DFT results

According to PBEsol, CaBiO3 in R3 has a Debye temperature Θ_D from the average sound velocity of 344.7 K.

At the PBEsol level, GaIrRuCa2Si in Pmm2, no. 25 shows a Debye temperature Θ_D from the average sound velocity of 309.2 K.

According to PBEsol, CuZrMg2 in P4/mmm, no. 123 has a Debye temperature Θ_D from the average sound velocity of 340.2 K.

According to PBEsol, AlAgZr in P-6m2, no. 187 has a Debye temperature Θ_D from the average sound velocity of 375.7 K.

At the PBEsol level, InScK2O4 in P2/m, no. 10 shows a Debye temperature Θ_D from the average sound velocity of 489.4 K.

At the PBEsol level, Al2ZnPt5 in Cmmm, no. 65 shows a Debye temperature Θ_D from the average sound velocity of 336.6 K.

According to HSE06, NbIrCo2 in P4/mmm has a Debye temperature Θ_D from the average sound velocity of 521.4 K.

According to PBEsol, NbSc2NaO6 in R3, no. 146 has a Debye temperature Θ_D from the average sound velocity of 560.5 K.

At the PET-OMAD-S (machine-learned potential) level, ordered In0.2Ga0.2Al0.6Sb in Imm2, no. 44 shows a Debye temperature Θ_D from the average sound velocity of 248.1 K.

At the PET-OMAD-S (machine-learned potential) level, ordered CSi0.5Ge1.5 in Cm, no. 8 shows a Debye temperature Θ_D from the average sound velocity of 476.1 K.

According to PBEsol, TeSO6 in R-3, no. 148 has a Debye temperature Θ_D from the average sound velocity of 769.9 K.

According to SevenNet-l3i5+D3(BJ) (machine-learned potential), Au3Li3HF5 in Cm, no. 8 has a Debye temperature Θ_D from the average sound velocity of 219.3 K.

According to PBEsol, AgPdYCa in F-43m, no. 216 has a Debye temperature Θ_D from the average sound velocity of 246.1 K.

At the PET-OMAD-S (machine-learned potential) level, ordered In0.25Al0.5Ga0.25P0.5Sb0.5 in Pm, no. 6 shows a Debye temperature Θ_D from the average sound velocity of 289.4 K.

According to PBEsol, GaZr2S4 in P2/m, no. 10 has a Debye temperature Θ_D from the average sound velocity of 287.6 K.

At the PBEsol level, Li2SrTe2 in P-3m1 shows a Debye temperature Θ_D from the average sound velocity of 232.0 K.